DFT results

Within HSE06 ΔSCF on r2SCAN geometries, a substitutional Ti impurity at the Sn site (Ti$_{Sn}$) in rutile SnO$_2$ (charge 0, atom: Sn with 6 O at 2.05 to 2.09 Å, 3.2 Å from the defect) (remark: such values missed their lab check, which had only other elements) is found to have a Sn 3d core-level shift relative to the perfect crystal of 0.04 eV.